Simulation summary

Compound, Space group, Case, Method, Density of states within about 0.4 eV of the Fermi level [states/eV per atom]
Ba3Sc2TaO9, P-3m1, "neutral Sc vacancy, 30-atom cell", MS-PBEl, 0.851
Rb2PdAgF6, I4/mmm, -, DFT-LDA, 0.294